1. amorphous InGaZnO4 loaded with 6.0 nm⁻² HF, starting from the bare surface, recoil ejection of F from the surface, F kicked along the outward surface normal, bonded by 1 F-Zn and 1 F-In bonds, 0.38 Å beneath the topmost atom, 1.16 nm² supercell, T = 0 K: r²SCAN molecular dynamics (remark: not checked against measurements; the fragment may still share charge with the slab where its flight was stopped; a learned potential made the glass) estimated outward kinetic energy Ek retained by the fluorine atom after ejection by a recoil of 6.129 eV 0.11 eV
2. initially bare W(110), then modified (added F: 14.2 per nm²), recoil ejection of F from the surface, kick along the outward normal to the F atom, which has 2 F-W bonds to the surface and is outermost, 0.85 nm² cell at 0 K: r²SCAN molecular dynamics (remark: not checked against measurements) estimated outward kinetic energy Ek retained by the fluorine atom after ejection by a recoil of 5.66 eV 0.25 eV, estimated outward kinetic energy Ek retained by the fluorine atom after ejection by a recoil of 7.731 eV 2.30 eV